{"formula": "HfSc2B6", "sg": "P6/mmm", "xc": "HSE", "remark": "without LO-TO splitting", "highest Γ-point phonon frequency [cm^-1]": 837}
{"formula": "monoclinic AlGa₅NP₅", "sg": "Cm", "xc": "PET-MAD-S 1.6 (machine-learned potential)", "GH [GPa]": 53.69, "Young's modulus E in the Hill approximation [GPa]": 133.9, "highest zone-center phonon frequency of the computed cell [cm^-1]": 532.8, "Poisson's ratio (Voigt–Reuss–Hill average)": 0.247, "empirical-model Hv [GPa]": 8.107, "aggregate compressional wave velocity VP [km/s]": 6.291}
{"formula": "tetragonal MnPtNi₂", "sg": "P4/mmm", "xc": "r²SCAN", "remark": "without LO-TO splitting", "highest Γ-point phonon frequency [cm^-1]": 262}
{"formula": "CsHTe", "sg": "P21/m", "xc": "GGA-PBEsol", "remark": "without LO-TO splitting", "highest Γ-point phonon frequency [cm^-1]": 2001}